Computed values

hybrid DFT (HSE06) gives Cs<sub>2</sub>RbGaF<sub>6</sub> (#148) a calculated band gap of 8.5 eV.

HSE06+D3(BJ) predicts that Sn<sub>2</sub>TaSe<sub>4</sub>Te<sub>2</sub> (#12) (+0.5% (001) biaxial strain) has a calculated band gap of 0.0 eV.